DFT results

* NbV5Ga2 [P-4m2]: PBE density of states within about 0.4 eV of the Fermi energy 1.379 states/eV per atom, V3Ga–Nb3Ga mixing energy (Pm-3n endmembers as reference) 20.06 meV per atom
* Si5Sn2 [R3m, #160], neutral Si antisite on the Sn site (Si(Sn)) (site 1 of 4), 42 atoms/cell: PBEsol density of states within about 0.4 eV of the Fermi energy 0.077 states/eV per atom
* NaCuAs [P63/mmc]: r2SCAN (remark: doubtful) density of states within about 0.4 eV of the Fermi energy 0.466 states/eV per atom
* CHfTi [R3m, #160], +0.5% biaxial strain in the (0001) plane: PBE density of states within about 0.4 eV of the Fermi energy 0.588 states/eV per atom
* Sn2Si3C2Ge3 [Cm], neutral Ge-on-Sn antisite (4-fold site), 30-atom cell: r2SCAN density of states within about 0.4 eV of the Fermi energy 0.124 states/eV per atom
* W: PBEsol density of states within about 0.4 eV of the Fermi energy 0.484 states/eV per atom
* Al4Cu3 [C2/m, #12], neutral vacancy on the Al sublattice (V(Al)) (next to 7 Al and 5 Cu), 35 atoms/cell: PBE density of states within about 0.4 eV of the Fermi energy 0.351 states/eV per atom
* Au2Hg6O3S [Pmm2, #25]: PBE+D3(BJ) density of states within about 0.4 eV of the Fermi energy 0.353 states/eV per atom